Computed values

a-SiO2 (4.1 OH/nm²), reaction [C4H12NSi]* + Mo(PhEt)2 → [C4H12NSi]Mo(PhEt)* + PhEt (Mo(PhEt)2 = bis(ethylbenzene)molybdenum) at a full inhibitor layer of bis(dimethylamino)dimethylsilane (bound by SiMe2(NMe2)2 + H* → SiC4H12N* + C2H7N; 2.1 per nm²), less one molecule per cell,, 1.45 nm² supercell, gas pressure 10 Pa
functional: transition-state theory on r²SCAN+rVV10
remark: not checked against measurements; a lower path may exist; from a constrained structure, not a true saddle; one patch of a glass that a learned potential made; the reference layer relaxed to a lower form; the slab has a lower form; with estimated vibrations
log10 of the net rate per site in s⁻¹, ignoring competing reactions (150 °C): -22.5
log10 of the net rate per site in s⁻¹, ignoring competing reactions (250 °C): -18.6
log10 of the net rate per site in s⁻¹, ignoring competing reactions (350 °C): -15.9

melt-quenched amorphous InGaZnO4 (quench rate 270 K/ps), O atom (bonded to 2 In and 1 Zn; 3.64 Å from the defect) at interstitial H (charge +1; as a hydroxyl; nearest metals Zn at 2.4 Å, Zn at 2.6 Å, In at 2.7 Å, Ga at 3.0 Å and In at 3.0 Å)
functional: LAK on r²SCAN geometries
remark: such values missed their lab check; a learned potential made the glass; includes a lasting rearrangement of the glass
quadrupole coupling C_Q of ¹⁷O: 5.20 MHz

clean m-ZrO2(-111), reacted H2O2 (split into HO2 (on Zr) and H (on O)), surface coverage 0.75 nm⁻²
functional: r²SCAN on r²SCAN+rVV10 geometries
remark: other products may be lower
shift of the vacuum level by the adsorbate (relative to the adsorbate-free surface): -0.20 eV

aminated (001) monoclinic HfO2 covered by 3.8 bridging NH2 and 3.8 bridging OH per square nanometre, etch step *Hf + *OH + HF(g) → *Hf-F + H2O(g) (HF turning OH into H2O), A = 1.06 nm² per surface cell
functional: RPBE//r²SCAN+rVV10
remark: not checked against measurements; the surface is metastable, as it has a lower form
activation barrier (from the adsorbed state): 0.24 eV
transition-state energy (relative to the separated reactants): 0.17 eV

a 2-atom Pd cluster on Ru(0001), lowest flat-lying form
functional: r²SCAN+rVV10
shortest Pd-Pd distance within the cluster: 2.75 Å
shortest distance to a surface Ru atom: 2.57 Å
net Bader charge on the cluster: -0.32 e
net Hirshfeld spin moment on the cluster: 0.0 μB
adhesion energy against the free cluster frozen in this shape (positive if bound): 7.16 eV

Si(100)-(2×1):Cl with one Cl on each dimer atom, etch step (*Ge)2SiCl2 → the surface without it + SiCl2(g) (SiCl2 leaving; once the site has reacted with 1 Cl2; Ge in place of two of the site's Si neighbours), A = 1.18 nm² per surface cell
functional: transition-state theory on r²SCAN+rVV10
remark: this method missed its lab check on barriers; a lower path may exist; includes the strain of a crowded layer
log10 of the rate constant of crossing the barrier in s⁻¹ (25 °C): -4.7
log10 of the rate constant of crossing the barrier in s⁻¹ (250 °C): 3.4
log10 of the rate constant of crossing the barrier in s⁻¹ (600 °C): 7.8

CH2CCHC(CH2)O* dissociation to CH2C(O)CHCCH* + H* at the (110) surface of molybdenum
functional: harmonic transition-state theory on r²SCAN+rVV10//rev-vdW-DF2
remark: the same calculation in rev-vdW-DF2 missed its lab check on barriers
log10 of the forward rate constant in s⁻¹ (200 °C): 10.1
log10 of the forward rate constant in s⁻¹ (300 °C): 10.7
log10 of the forward rate constant in s⁻¹ (400 °C): 11.1
log10 of the backward rate constant in s⁻¹ (300 °C, per site at unit coverages): 2.6

copper dialuminide (space group I4/mcm, no. 140), B_i, in equilibrium with B2H6 and H2 at 1 bar each, compound phases excluded
functional: PBEsol on rescaled r²SCAN geometries
remark: not checked against measurements
log10 of the solubility in B atoms per host atom (100 °C): -8.1
log10 of the solubility in B atoms per host atom (400 °C): -2.1

the gas-phase dissociative ionization e⁻ + InHMeCl → InMeCl + H⁺ + 2 e⁻
functional: ωB97M-V//ωB97X-D3(BJ)
remark: not checked against measurements
thermochemical threshold energy at 0 K: 16.39 eV

A15 Mo3Ge (space group Pm-3n, no. 223)
functional: r²SCAN+SOC
remark: not checked against measurements
product ρλ of resistivity and mean free path (constant mean free path): 9.55 ×10⁻¹⁶ Ω m²

bulk GaF3 (space group R-3c), etch reaction GaF3(s) + 3 HCl(g) → GaCl3(g) + 3 HF(g)
functional: rev-vdW-DF2//r²SCAN+rVV10
remark: only r2SCAN+rVV10 has a lab check's verdict
overall reaction energy per atom removed: 1.10 eV